First-principles data

Cs1 Er1 S2 (R3̄m), evaluated at temperature T = 300 K; r2SCAN+rVV10; frequency below which phonons contribute 50% of κ_L in 100 nm grains 59 cm^-1; frequency below which phonons contribute 90% of κ_L in 100 nm grains 115 cm^-1
S3 Sn1 Sr1 (Cmcm), evaluated at temperature T = 600 K; r²SCAN; frequency below which phonons contribute 50% of κ_L in 100 nm grains 63 cm^-1; frequency below which phonons contribute 90% of κ_L in 100 nm grains 159 cm^-1
K1 Li6 O6 Ta1 (R3̄m), evaluated at temperature T = 600 K; r²SCAN; frequency below which phonons contribute 50% of κ_L in 100 nm grains 87 cm^-1; frequency below which phonons contribute 90% of κ_L in 100 nm grains 396 cm^-1
AgNiAlF6 (P-31c), at 600 K; r2SCAN+U; frequency below which phonons contribute 50% of κ_L in 100 nm grains 61 cm^-1; frequency below which phonons contribute 90% of κ_L in 100 nm grains 267 cm^-1